compound & symmetry & case & functional & remark & energy above the most favorable binding site at the step [eV] \\
\hline
Mo & No. 229 & adsorbed H* on the (110) facet, unreconstructed, with the step along [1-11], on the vicinal (5 4 -1) surface with terraces 11.5 Å wide, one H per 8.1 Å of step, with H at the step, bonded to 2 Mo of the step's foot and 1 Mo of the terrace & DFT (PBEsol) & not checked against measurements; on a coarse k-mesh; may be a saddle & 0.22 \\
Cu & No. 225 & adsorbed Se* on the (111) facet, non-reconstructed (332) vicinal, 11.7 Å terraces separated by close-packed type-B steps with triangular microfacets, Se occupying fcc step sites 7.6 Å apart along the step, each binding 2 Cu on the step edge and 1 in the terrace & DFT (PBEsol) & not checked against measurements; on a coarse k-mesh; may be a saddle & 0.27 \\